Computed values

compound, system, functional, remark, result
unsupported (001) nanosheet comprising 6 cationic layers of orthorhombic Pca21-HfO₂, "c as the polar axis, biaxial strain of -1.5%, no adsorbates, positive and negative faces defined by the unrelaxed slab's polarization", r²SCAN+rVV10, "not checked against measurements; the film left that phase as it relaxed, and what it became depends on the search", interlayer spacing between cation layers 1 and 2 (numbered from the positively polarized surface) 2.676 Å; interlayer spacing between cation layers 2 and 3 (numbered from the positively polarized surface) 2.669 Å; interlayer spacing between cation layers 3 and 4 (numbered from the positively polarized surface) 2.663 Å; interlayer spacing between cation layers 4 and 5 (numbered from the positively polarized surface) 2.669 Å; interlayer spacing between cation layers 5 and 6 (numbered from the positively polarized surface) 2.676 Å
freestanding (001)-oriented tetragonal Hf₀.₅Zr₀.₅O₂ (P42/nmc) thin film with a thickness of 4 cation layers, "Miller indices referred to a 3.6 × 3.6 × 5.2 Å cell, alternating Hf and Zr planes, 2 H₂O adsorbed per 26 Å² cell on each surface", r²SCAN+rVV10, not checked against measurements; it may have no barrier to the lower form; sensitive to the arrangement of H; only metastable, interlayer spacing between cation layers 1 and 2 (numbered from the surface with the higher vacuum level) 2.546 Å; interlayer spacing between cation layers 2 and 3 (numbered from the surface with the higher vacuum level) 2.542 Å; interlayer spacing between cation layers 3 and 4 (numbered from the surface with the higher vacuum level) 2.552 Å
a free-standing (010) film of 5 cation layers cut from monoclinic (P21/c) ZrO2, bare, r²SCAN+rVV10, not checked against measurements; it may have no barrier to the lower form; only metastable, interlayer spacing between cation layers 1 and 2 (numbered from the surface with the higher vacuum level) 2.410 Å; interlayer spacing between cation layers 2 and 3 (numbered from the surface with the higher vacuum level) 2.661 Å; interlayer spacing between cation layers 3 and 4 (numbered from the surface with the higher vacuum level) 2.620 Å; interlayer spacing between cation layers 4 and 5 (numbered from the surface with the higher vacuum level) 2.626 Å